First-principles data

gas-phase reaction Si2H6 → SiH2(SiH3) + H by ωB97M-V//PBE0-D3(BJ) → DH_298 (bond dissociation enthalpy) 374.2 kJ mol⁻¹, ΔG_rxn at 298 K and 1 bar 335 kJ mol⁻¹, ΔG_rxn at 500 K and 1 bar 307 kJ mol⁻¹, ΔG_rxn at 700 K and 1 bar 279 kJ mol⁻¹
gas-phase reaction ZnHMe → ZnH + Me by ωB97M(2)//PBE0-D3(BJ) (remark: the same calculation in ωB97M-V missed its lab check) → DH_298 (bond dissociation enthalpy) 315.7 kJ mol⁻¹
the gas-phase reaction InMe2(OMe) → InMe2 + OMe by ωB97M(2)//PBE0-D3(BJ) (remark: not checked against measurements) → DH_298 (bond dissociation enthalpy) 335.3 kJ mol⁻¹
gas-phase reaction ZrCp(OtBu)3 → ZrCp(OtBu)2 + OtBu by ωB97M(2)//PBE0-D3(BJ) (remark: not checked against measurements) → DH_298 (bond dissociation enthalpy) 458.6 kJ mol⁻¹
gas-phase reaction In(triaz) → In + triaz, triaz: 1,3-diisopropyltriazenido by ωB97M-V//PBE0-D3(BJ) (remark: not checked against measurements; unsure, as CCSD(T) disagrees; spin-orbit coupling is treated only roughly) → DH_298 (bond dissociation enthalpy) 301.2 kJ mol⁻¹, ΔG_rxn at 298 K and 1 bar 263 kJ mol⁻¹, ΔG_rxn at 500 K and 1 bar 234 kJ mol⁻¹, ΔG_rxn at 700 K and 1 bar 206 kJ mol⁻¹
the gas-phase reaction AlMe2Cl(SMe2) → AlMe2Cl + Me2S by CCSD(T)//PBE0-D3(BJ) → DH_298 (bond dissociation enthalpy) 87.2 kJ mol⁻¹
gas-phase reaction Ga(guan) → Ga + guan, guan: N,N'-diisopropyl-2-dimethylamidoguanidinato by ωB97M(2)//PBE0-D3(BJ) (remark: not checked against measurements) → DH_298 (bond dissociation enthalpy) 367.8 kJ mol⁻¹
gas-phase reaction SiMe3(OH) → SiMe2(OH) + Me by r2SCAN-D4//PBE0-D3(BJ) → DH_298 (bond dissociation enthalpy) 360.0 kJ mol⁻¹